Calculated properties

PET-MAD-S 1.6 (machine-learned potential) predicts that rhombohedral Au3 Ge1 Mg3 (#166) has a C44 of 22.97 GPa, a Hill-averaged Poisson ratio of 0.357, a polycrystalline longitudinal elastic wave velocity v$_l$ of 3.385 km/s, a polycrystalline shear wave velocity of 1.598 km/s and a θ$_D$ from the mean sound velocity of 199.4 K. PET-OMAD-S (machine-learned potential) predicts that trigonal Ba2 Ca1 Te3 (#164) has a C44 of 28.50 GPa, a Hill-averaged Poisson ratio of 0.253, a polycrystalline longitudinal elastic wave velocity v$_l$ of 3.442 km/s, a polycrystalline shear wave velocity of 1.980 km/s and a θ$_D$ from the mean sound velocity of 194.6 K.